First-principles data

low-density non-crystalline InGaZnO4 (mass density 5.24 g/cm³), In atom (with a share of the trapped electrons; neighbours O at 2.12, 2.12, 2.16 and 2.50 Å; nearest metal Zn at 2.69 Å; 1.7 Å from the defect) at an O vacancy holding one H (charge -1; as H on metal; the missing O was bonded to 2 In and 2 Zn; nearest metals In at 1.7 Å, Zn at 1.8 Å, In at 2.1 Å, Zn at 2.3 Å and Ga at 3.4 Å) / HSE06 on r2SCAN geometries (remark: such values missed their lab check, which had only other elements; a learned potential made the glass; it may ionize in a larger cell; metals trap two of the electrons, and in HSE06 such forms are almost never as stable as charge +1) / ¹¹⁵In quadrupole coupling C_Q (eQV_zz/h): -334 MHz / electric-field-gradient (EFG) asymmetry η: 0.53